Calculated properties

According to OFR2, a neutral Pd monovacancy (V_{Pd}) (4-fold site) in tetragonal Ga4Pd3PtSr2 (space group P-4m2, no. 115) (30-atom cell, from the pure elements) (remark: doubtful: it includes the strain energy of another functional's geometry) has a formation enthalpy of 1.16 eV.